Formula & Symmetry & Method & Remark & Result \\
\hline
FePtF6 & R-3 & SevenNet-l3i5 (machine-learned potential) & without LO-TO splitting & highest-frequency Γ mode without LO–TO splitting 464 cm^-1 \\
Hf4CN2 & P-1 & optB88-vdW & - & average DOS within approximately ±0.4 eV of the Fermi level 0.292 states/eV per atom \\